| Crystal | Space group | Functional | Refractive index at 589 nm (at 4° from a) | Refractive index at 589 nm (nearly perpendicular to the ab plane) | Refractive index at 589 nm (along b) |
|---|---|---|---|---|---|
| C<sub>15</sub>H<sub>14</sub>BrN | Cc | r²SCAN+rVV10 shifted to the HSE06 gap | 1.61 | 1.91 | 2.26 |